DFT results

| Formula | Case | Method | Remark | Result |
|---|---|---|---|---|
| H-terminated Si(110) except at the reaction site | reaction P(SiH3)3(g) → P(SiH3)2* + SiH3* (dissociative adsorption) at two bonded surface atoms (bare Si and bare Si), surface supercell of 1.25 nm² | RPBE//r2SCAN+rVV10 | not checked against measurements | precursor-state adsorption energy before reaction (negative = bound) -0.02 eV; energy of the product relative to the separated reactants -0.84 eV |
| Si0.5Ge0.5(100) surface with OH on the Si atom and H on the Ge atom of every dimer, on alternating sides of the dimer row | etch step (*Ge)(*GeH)(*Si)Si(OH) + HF(g) → (*Ge)(*GeH)SiF(OH) + *SiH (HF breaking the Si-Si back bond), initial d(Si–O) = 1.66 Å, d(Si–Si) = 2.36 Å, d(Si–Ge) = 2.40 and 2.47 Å at the reacting Si, 2.36 Å bond cleaved, 1.22 nm² supercell | HSE06-D3(BJ)//r2SCAN+rVV10 | not checked against measurements; one random arrangement of the alloy | adsorption energy of the pre-reaction complex (negative if exothermic) -0.66 eV; E(product) − E(separated reactants) -0.83 eV |
| OH-terminated α-cristobalite SiO2(101) with 4.9 OH nm⁻² as single silanols | reaction O-TaCl4* + H → O-TaCl3* + HCl (ligand's removal by a hydrogen atom; following O-H* + TaCl5 → O-TaCl4* + HCl; the grafted Ta is bonded to one O and one OH of the surface), simulation cell of area 1.63 nm² | rev-vdW-DF2//r2SCAN+rVV10 | not checked against measurements; no other adsorption site was searched | energy of adsorption of the unreacted species (exothermic taken as negative) -0.07 eV |
| Ge(100) 2×1 with both atoms of every dimer bearing one Cl | etch step (*Ge)GeCl3 + H(g) → *Ge• + GeHCl3(g) (H• breaking the last Ge-Ge back bond; once the site has reacted with 2 Cl2), cell area 1.28 nm² | HSE06-D3(BJ)//r2SCAN+rVV10 | not checked against measurements; includes the strain of a crowded layer | adsorption energy of the unreacted molecule (negative = exothermic) -0.02 eV; overall reaction energy, separated reactants to separated products -2.65 eV; reaction energy from the separated reactants to the adsorbed products, before desorption -3.05 eV; E_des(product) 0.41 eV |